Formula	Symmetry	Method	Result
Ni₂Mg₃Ge	Fd3̄m	r2SCAN	average Bader volume per Mg atom 7.1 Å^3; average Bader volume per Ni atom 25.8 Å^3; average Bader volume per Ge atom 19.1 Å^3
C28H34CuN4O6	P-1	r²SCAN+rVV10	average Bader volume per N atom 12.2 Å^3; average Bader volume per H atom 6.2 Å^3; average Bader volume per Cu atom 11.4 Å^3; average Bader volume per C atom 9.6 Å^3; average Bader volume per O atom 15.7 Å^3
Ba6Ag3N	P21/c	r2SCAN	average Bader volume per Ba atom 35.9 Å^3; average Bader volume per Ag atom 49.8 Å^3; average Bader volume per N atom 21.1 Å^3
Al₂Mg₂Po₅	P3̄m1	r²SCAN+rVV10	average Bader volume per Mg atom 7.1 Å^3; average Bader volume per Al atom 11.7 Å^3; average Bader volume per Po atom 51.2 Å^3
GdLiP₂S₆	P1̄	r2SCAN	average Bader volume per Li atom 4.4 Å^3; average Bader volume per Gd atom 16.8 Å^3; average Bader volume per P atom 10.6 Å^3; average Bader volume per S atom 30.2 Å^3
PtV₂C	R3̄m	r2SCAN	average Bader volume per V atom 8.6 Å^3; average Bader volume per Pt atom 19.6 Å^3; average Bader volume per C atom 10.1 Å^3
MnNi3Ga2	P4/mmm	r2SCAN	average Bader volume per Mn atom 10.9 Å^3; average Bader volume per Ni atom 12.5 Å^3; average Bader volume per Ga atom 12.0 Å^3
ordered Hg₀.₈Cd₀.₂Se	P3m1	r²SCAN+rVV10	average Bader volume per Hg atom 27.2 Å^3; average Bader volume per Cd atom 22.4 Å^3; average Bader volume per Se atom 31.6 Å^3
Ga₆Mn₆Hf	Imm2	r2SCAN	average Bader volume per Hf atom 15.7 Å^3; average Bader volume per Mn atom 12.9 Å^3; average Bader volume per Ga atom 16.9 Å^3
Mg₂SmH₇	P4₁2₁2	r2SCAN	average Bader volume per Sm atom 16.7 Å^3; average Bader volume per Mg atom 5.4 Å^3; average Bader volume per H atom 8.9 Å^3
Ra₃Sb₂S₈	P3̄m1	r²SCAN+rVV10	average Bader volume per Ra atom 31.6 Å^3; average Bader volume per Sb atom 17.7 Å^3; average Bader volume per S atom 32.0 Å^3
Ti₂Pb₂K₂O₇	P3̄	r2SCAN	average Bader volume per K atom 20.2 Å^3; average Bader volume per Pb atom 29.8 Å^3; average Bader volume per Ti atom 8.6 Å^3; average Bader volume per O atom 18.2 Å^3
Ti₃C₂Sb	P6₃/mmc	r2SCAN	average Bader volume per Ti atom 9.0 Å^3; average Bader volume per C atom 13.5 Å^3; average Bader volume per Sb atom 25.4 Å^3
Ga₄InAgTe₈	C2	r²SCAN+rVV10	average Bader volume per Ag atom 24.7 Å^3; average Bader volume per In atom 24.4 Å^3; average Bader volume per Ga atom 18.3 Å^3; average Bader volume per Te atom 40.0 Å^3
Ba2OsO5	Pnma	r2SCAN	average Bader volume per Ba atom 22.5 Å^3; average Bader volume per Os atom 9.9 Å^3; average Bader volume per O atom 13.1 Å^3
Sn₂Sc₅Si₂	Cmce	r2SCAN	average Bader volume per Sc atom 12.3 Å^3; average Bader volume per Sn atom 37.3 Å^3; average Bader volume per Si atom 28.5 Å^3
Rh₂NiYSi₂	Imma	r2SCAN	average Bader volume per Y atom 14.7 Å^3; average Bader volume per Ni atom 13.4 Å^3; average Bader volume per Rh atom 18.8 Å^3; average Bader volume per Si atom 12.2 Å^3
CsTl2In3I6	C2/m	r²SCAN+rVV10	average Bader volume per Cs atom 37.9 Å^3; average Bader volume per Tl atom 32.6 Å^3; average Bader volume per In atom 31.9 Å^3; average Bader volume per I atom 47.9 Å^3
PdNi₁₅Ge₄	P4/mmm	r2SCAN	average Bader volume per Ni atom 10.6 Å^3; average Bader volume per Pd atom 14.4 Å^3; average Bader volume per Ge atom 12.4 Å^3
PdCa₂Ge	P2₁/m	r2SCAN	average Bader volume per Ca atom 15.6 Å^3; average Bader volume per Pd atom 33.1 Å^3; average Bader volume per Ge atom 35.3 Å^3
RuMgLa₂Ca	P4/mmm	r2SCAN	average Bader volume per Ca atom 26.0 Å^3; average Bader volume per La atom 32.8 Å^3; average Bader volume per Mg atom 18.5 Å^3; average Bader volume per Ru atom 48.6 Å^3
BiAsSe3	P21/m	r²SCAN+rVV10	average Bader volume per Bi atom 23.9 Å^3; average Bader volume per As atom 21.3 Å^3; average Bader volume per Se atom 34.3 Å^3
Fr2SrP2O7	C2/c	r2SCAN	average Bader volume per Fr atom 36.6 Å^3; average Bader volume per Sr atom 17.6 Å^3; average Bader volume per P atom 2.9 Å^3; average Bader volume per O atom 16.9 Å^3
CuYPH	P4/nmm	r2SCAN	average Bader volume per Y atom 14.2 Å^3; average Bader volume per Cu atom 11.8 Å^3; average Bader volume per P atom 20.9 Å^3; average Bader volume per H atom 8.3 Å^3
ZnPt₅Rh₄	P4/mmm	r2SCAN	average Bader volume per Rh atom 13.6 Å^3; average Bader volume per Pt atom 16.1 Å^3; average Bader volume per Zn atom 10.1 Å^3
CdHg₂Se₃	Cc	r²SCAN+rVV10	average Bader volume per Hg atom 27.2 Å^3; average Bader volume per Cd atom 22.3 Å^3; average Bader volume per Se atom 32.0 Å^3
UBa₂Li₂Se₅	C2/m	r²SCAN+rVV10	average Bader volume per Li atom 3.7 Å^3; average Bader volume per Ba atom 27.5 Å^3; average Bader volume per U atom 21.1 Å^3; average Bader volume per Se atom 37.7 Å^3
BaAgVTe3	P21/m	r²SCAN+rVV10	average Bader volume per Ag atom 20.3 Å^3; average Bader volume per Ba atom 27.7 Å^3; average Bader volume per V atom 12.8 Å^3; average Bader volume per Te atom 37.6 Å^3
Cd₂MgPbF₈	P2/m	r2SCAN	average Bader volume per Pb atom 21.8 Å^3; average Bader volume per Mg atom 4.6 Å^3; average Bader volume per Cd atom 14.8 Å^3; average Bader volume per F atom 15.4 Å^3
ZnRh₃Sr₃	Cmcm	r2SCAN	average Bader volume per Sr atom 20.0 Å^3; average Bader volume per Rh atom 28.3 Å^3; average Bader volume per Zn atom 20.3 Å^3
Zr₂HfP	Cmcm	r2SCAN	average Bader volume per Hf atom 20.2 Å^3; average Bader volume per Zr atom 18.4 Å^3; average Bader volume per P atom 22.1 Å^3
Bi₂InBa₂	P4/mbm	r²SCAN+rVV10	average Bader volume per Ba atom 30.6 Å^3; average Bader volume per In atom 42.7 Å^3; average Bader volume per Bi atom 43.6 Å^3